When the (11-20) surface of delafossite PdCoO2 [R-3m] (8.4 Å film) is calculated with DFT-PBEsol, the net magnetic moment μ is 0.1 μB/atom. We ran DFT (LDA) on the (11-20) surface of AgAl [R-3m] (film 10.4 angstroms in thickness) and found that its specific surface energy is 1.1 J m⁻². We ran DFT-r2SCAN on the (100) surface of Ni3Fe [Pmmn] (film 6.0 angstroms in thickness) and found that its computed band gap Eg is 0.0 eV. In the lab, MgO (Fm-3m) shows an electron affinity of 1 eV. When the (11-20) surface of wurtzite MgO [P6_3mc] (film 8.3 angstroms in thickness) is calculated with DFT-PBEsol, the EA is 2.6 eV. When CuAl6 [C2/m] is calculated with EAM (force field), the volume is 15 Å^3/atom. When a two-dimensional (2D) nanosheet of LuOBiS2 [P4/nmm] (2-layer) is calculated with PBE+D3(BJ), the EA is 4.3 eV. We ran SevenNet-0 (machine-learned potential) on the (110) surface of ZrSiO4 [I4_1/amd] (film 7.0 angstroms in thickness) and found that its specific surface energy is 1.1 J m⁻². When O_i× in TaSiAs [P4/nmm] (24-site supercell) is calculated with DFT-PBEsol, the largest displacement magnitude among host-lattice atoms is 0.390 Å. When NbSi3C4 [P3m1] is calculated with DFT-PBEsol, the lattice constant a is 3.127 Å, the c-axis lattice parameter is 10.61 Å, the ρ is 4.163 g/cm3, the average nearest-neighbor distance is 1.916 Å and the shortest nearest-neighbor distance is 1.890 Å. We ran DFT-r2SCAN on the (0001) surface of Cu3Sn [P6_3/mmc] (film 4.2 angstroms in thickness) and found that its average nearest-neighbor distance is 2.587 Å, its z_max − z_min of the slab's atomic positions is 2.468 Å and its shortest nearest-neighbor distance is 2.525 Å. We ran rev-vdW-DF2 on SnGeBi4Te8 [C2/m] and found that its average interlayer distance d is 13.84 Å. We ran DFT-PBEsol on the (100) surface of ordered Hf0.5Ti0.5Ge0.5Si1.5 [C2] (film 4.3 angstroms in thickness) and found that its specific surface energy is 1.7 J m⁻².